hybrid DFT (HSE06) gives germanium impurity on the gallium site at the Al(001)/GaAs(001) interface, arsenic-terminated (sheet concentration of 1.56×10¹⁴ atoms/cm²) (remark: an idealized interface; the same calculation in r2SCAN failed its lab check on Si and Ge) a shift of the electron barrier (doped less clean) of -0.52 eV.

DFT (r2SCAN) gives the 4H-SiC–a-Hf0.9Tm0.1O1.95 interface (remark: a learned potential made the glass) an insulator density of 8.942 g/cm³ and an insulator's optical permittivity of 4.026.

r2SCAN+rVV10 gives Pnma IrGe(001)/I4_1/a CaMoO4(001) a shortest distance across of 1.94 Å and an interface dipole of 0.46 eV.

r2SCAN+rVV10 predicts that Fm-3m Co2MnSi(111) on Pnma Ni2Ge(100) has a work of separation of 4.47 J/m², a shortest distance across of 2.33 Å and a contact potential of -0.70 eV.

r2SCAN+rVV10 predicts that the Cr(110)/wolframite-type MgWO4(010) interface (remark: this method failed a lab check: a work of adhesion's change between two substrates) has a work of separation of 1.35 J/m², a work of adhesion (at most twice the metal's surface energy) of 1.35 J/m² and a contact angle of 125 degrees.

r2SCAN+rVV10 predicts that P21/c MoO2(010) on Pnma SnSe(100) (remark: this method failed a lab check: work of separation) has a work of separation of 0.35 J/m².

r2SCAN with HSE06 band edges predicts that Cr3Si/AlGaAs2(001) (remark: this method failed a lab check: a barrier's change between two contacts on one III–V crystal; this method failed a lab check: a barrier's change between two nitrides or other such compounds on Si or Ge) has an electron barrier of 1.09 eV and a hole barrier of 0.65 eV.

a dielectric-dependent hybrid + spin-orbit coupling predicts that the SrxPb1−xZrO3 (x = 0.5)/Sr0.5Pb0.5Zr0.5Ti0.5O3 interface, strained to BaSnO3 (001) (remark: this method failed a lab check: barrier for electrons) has an electron barrier from the first layer into the second of -0.972 eV.